compound & space group & case & functional & result \\
\hline
orthorhombic PdPb & Pnma, no. 62 & fixed PdSn cell & r2SCAN & density of states within about 0.4 eV of the Fermi level 0.291 states/eV per atom \\
orthorhombic Ti$_3$HfC$_3$ & Cmcm, no. 63 & - & HISS & density of states within about 0.4 eV of the Fermi level 0.308 states/eV per atom \\
orthorhombic Ru$_3$Pd$_3$Al$_5$Sn & Cmm2, no. 35 & (001) biaxial strain, ε = +0.5% & r2SCAN & density of states within about 0.4 eV of the Fermi level 0.223 states/eV per atom; energy relative to the unstrained cell 0.738 meV/atom; mean in-plane stress, positive in tension 1.682 GPa \\
orthorhombic Au$_6$InGe & Cmmm, no. 65 & - & PBEsol & density of states within about 0.4 eV of the Fermi level 0.327 states/eV per atom; energy relative to the I4/mmm order 6.773 meV/atom \\